Calculated properties

crystal & functional & remark & standard deviation over sites at the top of the valence band of the transition level (+2/0) [eV] & standard deviation over sites at the top of the valence band of the transition level above valence band (+2/0) [eV] \\
\hline
self-trapped holes (a peroxide at charge +2) in amorphous Ga-Zn oxide (Ga:Zn = 5:1) & HSE06 & a learned potential made the glass; not checked against measurements, and a related check on crystals missed & 0.12 & 0.14 \\